cubic Y₁₂Pd₆Bi (space group Im3̄, #204) was studied in r2SCAN, where its R at λ = 450 nm equals 50 %, its R at λ = 550 nm equals 51 %, its R at λ = 633 nm equals 49 % and its R at λ = 650 nm equals 50 %. Within r2SCAN, orthorhombic NiGa₃ (space group Pnma, #62) is found to have a 3d-projected electron count per Ni site in the occupied bands of 8.9, a normalized first moment of the occupied Ni 3d projected density of states about E_F of -2.60 eV, a 4s-projected electron count per Ga site in the occupied bands of 1.1, a normalized first moment of the occupied Ga 4s projected density of states about E_F of -6.67 eV, a 4p-projected electron count per Ga site in the occupied bands of 2.1 and a normalized first moment of the occupied Ga 4p projected density of states about E_F of -4.47 eV. BaCu2HfSe4 (space group I222) was studied in r²SCAN+rVV10, where its enthalpy of formation equals -1.14 eV per atom. monoclinic Y₄Pt₃Cu (space group Pm, #6) was studied in r2SCAN, where its V_zz(Cu) equals -5.13 ×10²¹ V/m², its η_Q(Cu) equals 0.70, its magnitude of the Cu quadrupole coupling constant equals 27.3 MHz and its highest zero-field quadrupole resonance frequency of the Cu nuclei equals 14.7 MHz.